Computed values

Sr12Si3GeO4 [Pm], +3% uniaxial strain along [001], other dimensions held by DFT-HSE06 → theoretical energy band gap 0.99 eV
IrRh3Al12 [Imm2] by BEEF-vdW → mean density of states in a window of roughly ±0.4 eV centred on E_F 0.226 states/eV per atom
NaGaCl₃Br [No. 8], under uniaxial strain of -2.4% in the [010] direction by DFT-HSE06 → theoretical energy band gap 5.34 eV
Fe₅RuPd₄ [No. 65], (100) in-plane biaxial strain of -2% by PBEsol+DMFT → long-time d-shell moment in the paramagnet (maximum over sites) 2.644 μ_B, highest instantaneous on-site magnetic moment of the d electrons 2.831 μ_B